A surface Hf atom (bonded to 6 O, and to N of the adsorbate; 3.2 Å below the adsorbate-free surface's top heavy atom) beside intact adsorbed SiH3(NEt2) on amorphous HfO<sub>2</sub> with 6.7 OH groups/nm² (coverage 0.84 per nm²) was studied in PBEsol ΔSCF on r2SCAN+rVV10 geometries (remark: its lab check passed, but had no case like this; one small patch, and a learned potential made the glass; less sure for a transition metal in a compound), where its Hf 4f7/2 core-level shift with respect to the substrate line equals 0.28 eV.